{"formula": "bare Pd(111)", "case": "reaction SiH4 → SiH3* + H* (dissociative adsorption), 1.05 nm² cell", "xc": "r2SCAN+rVV10", "remark": "not checked against measurements; r2SCAN+rVV10's magnetism here may be an artefact", "reaction energy from separated reactants to product [eV]": -2.58, "energy of reaction from isolated reactants to product, at the best site identified [eV]": -2.66}
{"formula": "otherwise clean Ge(001)-2×1 with in-plane strain ε∥ = −3.0%", "case": "reaction SiH3* → SiH2* + H* (decomposition of an adsorbed fragment; the group's H moves to a surface Ge atom that is three or more bonds from its site, and its Si atom bonds to a surface Ge atom that is two bonds from its site) at the two atoms of one dimer (Ge-SiH3 and Ge-H), A = 2.41 nm² per surface cell", "xc": "HSE06-D3(BJ)//r2SCAN+rVV10", "remark": "not checked against measurements", "reaction energy to the product, at the best site found [eV]": -0.28}
{"formula": "AlH(CH₃)₂Cl* + RuCl₃* → Al(CH₃)₂Cl* + RuHCl₃* step on the (110) surface of RuAl with mixed Al/Ru termination", "xc": "rev-vdW-DF2", "remark": "this method puts whole depositions too far uphill", "reaction energy for separately adsorbed reactants and products [eV]": -0.66}
{"formula": "amorphous Si2N2O with 1.7 NH2, 3.4 OH and 3.4 NH per nm²", "case": "etch step (*NH)2(*O)Si(OH) + HF(g) + HF(g) → (*NH)2(*O)SiF + HF(g) + H2O(g) (HF replacing OH, with a second HF as the proton's relay), at the Si that starts bonded to O at 1.62, O at 1.66, N at 1.70 and N at 1.73 Å, whose 1.62 Å bond breaks, 1.18 nm² cell", "xc": "RPBE//r2SCAN+rVV10", "remark": "not checked against measurements; its edge-sharing tetrahedra may be unusually reactive; one patch of a glass that a learned potential made; one site of one small amorphous model; the surface is metastable, as it has a lower form", "E_rxn (non-interacting products minus non-interacting reactants) [eV]": -0.38, "E(adsorbed products) − E(separated reactants) [eV]": -0.63, "total desorption energy of the two gaseous products [eV]": 0.25}